Calculated properties

- Ta₂Be₃Al [P6₃/mmc, #194]: r²SCAN calculated density 9.21 g/cc, decomposition energy ΔEd (compound minus competing phases) -10 meV atom⁻¹, crystal binding energy relative to isolated atoms 5.47 eV atom⁻¹, total density of states (TDOS) at EF 0.53 per eV per atom
- RbAg₂PS₄ [I4̄2m, #121]: r²SCAN+rVV10 cell volume per atom 22.8 Å³/atom